DFT results

hybrid DFT (HSE06) predicts that a C dangling bond (backed by three Si, a C adatom over a second-layer C) with added F near the interface of nitrided SiO2 on the polar faces of 4H-SiC (d = 0.4 Å into nitrided a-SiO2, interface 1 (4H-SiC Si face, (0001))) (remark: one site in one model; this method missed its lab check) has an a_iso (29Si, atom with the most spin, q = +1) of -56.4 MHz.
hybrid DFT (HSE06) gives interstitial H near the interface of SiO2 on Si(001) (model 3) (1.3 Å into the amorphous SiO2 from interface 1, bonded to 1 Si at charge +1, bonded to 1 Si at charge -1) (remark: one site in one model; its rebonding leaves an atom further out short of a bond; the H stays a proton, with its electrons on the stack's own atoms; this method missed its lab check) an a_iso (29Si, atom with the most spin, q = 0) of -202.5 MHz.
hybrid DFT (HSE06) gives H interstitial close to the Si(001)/HfSiO4 interface (0.1 Å into the amorphous HfSiO4 from interface 2, the lower (001) face of Si against HfSiO4, bonded to 2 Si at charge +1, bonded to 1 Si at charge -1) (remark: one site in one model; this method missed its lab check) an a_iso (29Si, atom with the most spin, q = 0) of -239.4 MHz.
hybrid DFT (HSE06) gives an O vacancy near the interface of amorphous Y2O3 on amorphous SiO2 (0.7 Å into the amorphous Y2O3 from interface 1, at a site bonded to 1 Si + 3 Y) (remark: one site in one model; this method missed its lab check) an a_iso (29Si, atom with the most spin, q = +1) of -459.4 MHz.
hybrid DFT (HSE06) predicts that an N vacancy near the interface of SiO2 on Si3N4 (model 2) (within a-Si3N4, 6.3 Å beyond interface 2, first shell of 3 Si) (remark: one site in one model; the defect moves or rebonds away from this site; this method missed its lab check) has an a_iso (29Si, atom with the most spin, q = -2) of -1070.3 MHz.